{"compound": "MgZr2Ni", "space_group": "P4mm, tetragonal", "method": "r2SCAN meta-GGA", "energy of formation [eV/atom]": -0.14}
{"compound": "Ni7Pd2As2", "space_group": "P-1", "method": "r2SCAN meta-GGA", "energy of formation [eV/atom]": -0.08}
{"compound": "TiNb3Ir4", "space_group": "P4/mmm, tetragonal", "method": "r2SCAN meta-GGA", "energy of formation [eV/atom]": -0.69}
{"compound": "K3Er2ScSe6", "space_group": "C2/m, monoclinic", "method": "r2SCAN+rVV10", "energy of formation [eV/atom]": -1.99}
{"compound": "La2SeSF2", "space_group": "P4mm, tetragonal", "method": "r2SCAN meta-GGA", "energy of formation [eV/atom]": -3.39}
{"compound": "VO2F", "space_group": "Pnma", "method": "r2SCAN+rVV10", "energy of formation [eV/atom]": -2.66}
{"compound": "NiCu3Zn2", "space_group": "C2/m", "method": "r2SCAN meta-GGA", "energy of formation [eV/atom]": -0.10}
{"compound": "RbTlPuF6", "space_group": "P-31c", "method": "r2SCAN meta-GGA", "energy of formation [eV/atom]": -3.24}